Simulation summary

elementary step CH<sub>3</sub>OH* → CH<sub>3</sub>* + OH* over Ru(10-15) at a (Cp) precoverage of 1.8 per nm², slab cell with a surface area of 1.69 nm² | rev-vdW-DF2 (remark: this method missed its lab check on clean surfaces' barriers; the clean surface was searched harder than the layer; the clean surface's cell may differ in width) | ΔE<sub>a</sub>,app (covered − clean), with gas-phase reference states 0.46 eV
MoO<sub>2</sub>Br<sub>2</sub>* + Al* → MoO<sub>2</sub>Br* + AlBr* on Mo(110) (14.3 Al/nm² precoverage), slab cell with a surface area of 1.12 nm² | rev-vdW-DF2 (remark: this method missed its lab check on clean surfaces' barriers) | ΔE<sub>a</sub>,app (covered − clean), with gas-phase reference states 1.83 eV